formula; case; method; remark; threshold defect concentration (lowering the lattice thermal conductivity at 300 K by 10%) [cm⁻³]; threshold defect concentration (lowering the lattice thermal conductivity at 300 K by 50%) [cm⁻³]
beta-silicon carbide; point defect Ca(Si), +1 charge state with 3 unpaired e⁻, excluding scattering by free carriers; HSE06 (partly with r2SCAN force constants) + T-matrix and Boltzmann transport; "the same calculation in r2SCAN missed its lab check on dopants that give free carriers; the defect's scattering is probably a little low; leaves out scattering by the defect's spin or reorientation; may not be converged in the phonon mesh; from a small supercell, whose images affect the defect strongly"; 1.9e+18; 3.2e+19